Computed values

Calculations on a neutral Ba vacancy defect (14-fold site) in Ba3In3Ga2 [P63/mmc, No. 194] (32 atoms per supercell, pure elements as reference) with optPBE-vdW (remark: doubtful: it includes the strain energy of another functional's geometry) yield a defect formation enthalpy ΔH_f of 1.92 eV.
Calculations on a neutral C interstitial in Ru2Co3NiAl6 [Pmmm] (24-atom cell) with HSE yield an electronic DOS in a window of about ±0.4 eV centered on the Fermi energy of 0.207 states/eV per atom, a spin polarisation in the vicinity of the Fermi level of 5.69 %, a total spin magnetic moment of the cell of 5.062 Bohr magnetons and a largest atomic spin magnetic moment of 1.129 Bohr magnetons.
With PBEsol+D3, we obtain for As at the S position in LiLuS2 [R-3m, No. 166] (1/14 substitution) a total spin magnetic moment of the cell of 0.938 Bohr magnetons and a largest atomic spin magnetic moment of 0.479 Bohr magnetons.
Calculations on the ordered Ba1.5Ca0.5Mg (110) surface [P4/mmm, No. 123] (9.0 Å thick) with HISS+SOC yield a work function Φ of 2.50 eV.
Calculations on the (100) surface of RaMnSbF [P4/nmm] (4.5 Å film) with GGA-PBEsol (remark: not the ground state) yield a mean nearest-neighbour (NN) spacing of 2.585 angstrom, a slab thickness between the outermost nuclei of 3.288 angstrom and a shortest nearest-neighbor distance of 2.569 angstrom.
With DD-RSH-CAM, we obtain for Mg3CdZn4O8 [P3m1, No. 156] a theoretical maximum bandgap in the neighbourhood of the Fermi energy of 3.596 eV and a theoretical electronic gap between occupied and empty levels of 3.596 eV.
With GGA-PBEsol, we obtain for neutral Mo on the Te site (next to 1 Mo and 2 W) in a sheet of W2MoS4Te2 (supercell size: 27 atoms) (remark: doubtful) an electron affinity (EA) of 3.55 eV.
Calculations on a neutral Ir vacancy defect in NbIrCu4 [F-43m, No. 216] (supercell size: 24 atoms) with r2SCAN+SOC yield an electronic DOS in a window of about ±0.4 eV centered on the Fermi energy of 0.457 states/eV per atom.
With HSE, we obtain for the NaHS (11-20) surface [R3m, No. 160] (19.9 Å thick) a surface formation energy of 0.24 J/m^2.
With GGA-PBEsol, we obtain for a neutral O vacancy defect (site 2 of 3) in La2ScFeO6 [P-1, No. 2] (30 atoms per supercell, pure elements as reference) (remark: not the ground state) a defect formation enthalpy ΔH_f of 4.42 eV.
Calculations on FeAl [Imma, No. 74] with PBEsol+DMFT yield a largest long-lived d-shell local moment in the paramagnetic state of 0.944 Bohr magnetons and a largest instantaneous d-electron local moment of 1.897 Bohr magnetons.
Calculations on Ca3RuO6 [R-3, No. 148] with TM yield a theoretical electronic gap between occupied and empty levels of 0.000 eV.
With GGA-PBEsol, we obtain for the (001) surface of NbRuP [Pnma] (10.7 Å film) a surface formation energy of 2.94 J/m^2.
With GGA-PBEsol, we obtain for Mo substituting for Pt in PtS [P42/mmc] (5% Mo) (remark: doubtful: the cells may differ in a second way, such as a distortion that only some of them made, so their differences needn't come from the stated change) a theoretical electronic gap between occupied and empty levels of 0.000 eV.
Calculations on the (10-10) surface of Ca6AuSb2 [P-62m] (7.1 Å film) with GGA-PBEsol yield a surface formation energy of 0.64 J/m^2.
Calculations on a neutral C vacancy (site 3 of 3) in HfTi4C5 [R-3m] (40-atom cell) with GGA-PBEsol yield an electronic DOS in a window of about ±0.4 eV centered on the Fermi energy of 0.208 states/eV per atom.
Calculations on Sn4SO2Se3Te2 [Pm, No. 6] with rev-vdW-DF2 yield an electronic DOS in a window of about ±0.4 eV centered on the Fermi energy of 0.238 states/eV per atom.
Calculations on the Ni2GaS3 (010) surface [Cc, No. 9] (10.8 Å thick) with GGA-PBEsol yield a surface formation energy of 0.59 J/m^2.
With HSE, we obtain for Ge substituting for Si (site 1 of 2) in δ′-SrSiO3 [P21/c] (1 in 8) a theoretical maximum bandgap in the neighbourhood of the Fermi energy of 6.201 eV and a theoretical electronic gap between occupied and empty levels of 6.201 eV.
Calculations on neutral interstitial Y in Y3Si4 [Cmcm, No. 63] (supercell size: 28 atoms) with r²SCAN yield an electronic DOS in a window of about ±0.4 eV centered on the Fermi energy of 0.399 states/eV per atom.
Calculations on the (100) surface of Cr5NiS8 [P-1] (10.1 Å film) with GGA-PBEsol (remark: not the ground state) yield an electronic DOS in a window of about ±0.2 eV centered on the Fermi energy of 0.662 states/eV per atom, a spin polarisation in the vicinity of the Fermi level of 14.12 % and a largest atomic spin magnetic moment of 2.252 Bohr magnetons.
With r2SCAN+rVV10, we obtain for neutral Mn on the Ge site in Mn6BGe2 [P31m, No. 157] (supercell size: 27 atoms) an electronic DOS in a window of about ±0.4 eV centered on the Fermi energy of 0.564 states/eV per atom, a spin polarisation in the vicinity of the Fermi level of -25.84 %, a total spin magnetic moment of the cell of 60.34 Bohr magnetons and a largest atomic spin magnetic moment of 3.735 Bohr magnetons.
Calculations on neutral interstitial Ni in Ti6NiBi2 [P31m, No. 157] (supercell size: 27 atoms) with LDA yield an electronic DOS in a window of about ±0.4 eV centered on the Fermi energy of 0.982 states/eV per atom.
Calculations on the (010) surface of W7Ag [Cmmm] (8.9 Å film) with r2SCAN+SOC yield an electronic DOS in a window of about ±0.2 eV centered on the Fermi energy of 0.690 states/eV per atom.